Computed values

## gas-phase abstraction Cu(iPr-amd) + OH → Cu(CH3CH(CH3)NC(CH3)NC(CH3)CH3) + H2O, iPr-amd: N,N'-diisopropylacetamidinate
PBE0-D3(BJ)//ωB97X-D3(BJ) results
remark: the same calculation in ωB97M-V missed its lab check on transition metals' reaction enthalpies
reaction enthalpy at 298 K: -161.6 kJ/mol

## gas-phase oxidative addition Ru(C2H5)Cp(CO) + NH3 → RuH(C2H5)(NH2)Cp(CO)
r2SCAN-D4//ωB97X-D3(BJ) results
remark: the same calculation in ωB97M-V missed its lab check on transition metals' reaction enthalpies
reaction enthalpy at 298 K: 52.9 kJ/mol

## gas-phase reaction IrCp(CO)2 → IrCp(CO) + CO
RPBE//PBE0-D3(BJ) results
remark: not checked against measurements; a ground state's spin is unsure
reaction enthalpy at 298 K: 269.0 kJ/mol

## gas-phase reaction SnH3(nPr) → SnH2 + C3H8
ωB97M(2)//PBE0-D3(BJ) results
remark: not checked against measurements
reaction enthalpy at 298 K: 57.0 kJ/mol

## the gas-phase reaction TiCp(OMe)3 + H2 → TiH(OMe)3 + CpH
ωB97M(2)//PBE0-D3(BJ) results
remark: not checked against measurements
reaction enthalpy at 298 K: 144.9 kJ/mol

## gas-phase reaction Ti(iPr)Cl3 → TiHCl3 + propene
PBE0-D3(BJ) results
remark: not checked against measurements
reaction enthalpy at 298 K: 153.5 kJ/mol
reaction entropy at 298 K and 1 bar: 161 J/(mol K)

## gas-phase reaction Al(acac)I2 → Al(acac)I + I, acac: acetylacetonate
ωB97M(2)//PBE0-D3(BJ) results
remark: not checked against measurements
reaction enthalpy at 298 K: 367.0 kJ/mol

## the gas-phase reaction Si2Cl6 + H2O → SiCl3(OH) + SiHCl3
ωB97M(2)//PBE0-D3(BJ) results
remark: not checked against measurements
reaction enthalpy at 298 K: -113.3 kJ/mol

## the gas-phase oxidative addition Rh(CH2CHCH2)(CO) + SiH2Cl2 → RhH(CH2CHCH2)(SiHCl2)(CO)
ωB97M-V//ωB97X-D3(BJ) results
remark: this method missed its lab check on transition metals' reaction enthalpies; the bond is only partly broken in the product
reaction enthalpy at 298 K: -154.0 kJ/mol
Gibbs energy of reaction at 100 °C and 1 bar: -87.0 kJ/mol
Gibbs energy of reaction at 200 °C and 1 bar: -68.4 kJ/mol
Gibbs energy of reaction at 300 °C and 1 bar: -50.0 kJ/mol
Gibbs energy of reaction at 400 °C and 1 bar: -31.7 kJ/mol

## the gas-phase reaction BH2OC(CF3)(CHC(CF3)(O)) → BHOC(CF3)(CHC(CF3)(O)) + H
rev-vdW-DF2//PBE0-D3(BJ) results
remark: not checked against measurements
reaction enthalpy at 298 K: 196.5 kJ/mol

## gas-phase reaction Al(CH3CH(CH2)CH3)2Cp → Al(CH3CH(CH2)CH3)Cp + CH3CH(CH2)CH3
RPBE//PBE0-D3(BJ) results
remark: not checked against measurements
reaction enthalpy at 298 K: 239.7 kJ/mol

## exchange reaction HfCl$_4$(g) + Al(CH$_3$)$_3$(g) → Hf(CH$_3$)Cl$_3$(g) + Al(CH$_3$)$_2$Cl(g)
ωB97M-V//ωB97X-D3(BJ) results
remark: not checked against measurements
reaction enthalpy at 298 K: 10.5 kJ/mol
Gibbs energy of reaction at 100 °C and 1 bar: 2.4 kJ/mol
Gibbs energy of reaction at 200 °C and 1 bar: -0.1 kJ/mol
Gibbs energy of reaction at 300 °C and 1 bar: -2.8 kJ/mol
Gibbs energy of reaction at 400 °C and 1 bar: -5.5 kJ/mol